Within DFT-r2SCAN, a random alloy of Y0.75Mg0.25B2 (space group P6/mmm, #191) is found to have an enthalpy of formation of -0.49 eV atom⁻¹.
A random alloy of Ta5Ge2.25Ga0.75 (space group I4/mcm, #140) was studied in DFT-r2SCAN, where its enthalpy of formation equals -0.39 eV atom⁻¹.
A random alloy of W0.872Sn0.128S2 (space group R3m) was studied in r2SCAN+rVV10 (remark: The semilocal gap was 0.05 eV narrower at other k-points than at the end members' valleys, so the gap is too wide by about that), where its enthalpy of formation equals -0.73 eV atom⁻¹.
FePdCl5 (space group C2/c) was studied in r2SCAN+U+rVV10, where its enthalpy of formation equals -0.77 eV atom⁻¹.
A random alloy of In1.792Ga0.208O3 (space group R-3c, #167) was studied in DFT-r2SCAN, where its enthalpy of formation equals -1.84 eV atom⁻¹.
A random alloy of Gd3Nb0.7Sb0.3O7 (space group Cmcm, #63) was studied in DFT-r2SCAN (remark: The cell didn't keep the structure that is given, since the atoms of one kind of site moved 0.22 Å together, so its values are those of a distorted form), where its enthalpy of formation equals -3.44 eV atom⁻¹.
Within r2SCAN+rVV10, a random alloy of AlSb0.109As0.891 (space group F-43m) is found to have an enthalpy of formation of -0.56 eV atom⁻¹.
Within r2SCAN+U, W3ZrFr2O12 (space group C2, #5) is found to have an enthalpy of formation of -2.57 eV atom⁻¹.